Calculations on BaCu2As2 (barium copper arsenide) [I4/mmm] with DFT (r2SCAN) yield a real part of the dielectric function at 633 nm of 1.7 and an imaginary part of the dielectric function at 633 nm of 3.3.
Calculations on Fe3Zn4 intermetallic [I4/mmm] with DFT (r2SCAN) yield a magnetisation μ0M of 1.04 T and a spin polarization P at the Fermi energy of -16 %.